Within r²SCAN+rVV10, Sn3SrTe4 [P4/mmm] is found to have a mean Bader charge on strontium atoms of 1.45 e, a mean Bader charge on tin atoms of 0.71 e and a mean Bader charge on tellurium atoms of -0.89 e.

Within DFT-r2SCAN, GaIn2Zn [R3m] is found to have a mean Bader charge on zinc atoms of -0.11 e, a mean Bader charge on indium atoms of 0.17 e and a mean Bader charge on gallium atoms of -0.22 e.